Computed values

At the r2SCAN level, SrCaSi4 in I-4m2 shows a formation energy per atom of -0.40 eV atom⁻¹.

At the r2SCAN+rVV10 level, Re₃N in P6̄m2 shows a formation energy per atom of -0.14 eV atom⁻¹.

According to r2SCAN, rock-salt TiN in Fm-3m has a formation energy per atom of -1.95 eV atom⁻¹. As measured, it has a formation enthalpy of -337.9 kJ/mol (B1, 298.15 K).

At the r2SCAN+rVV10 level, Ge2Te3 in P-31m shows a formation energy per atom of -0.04 eV atom⁻¹.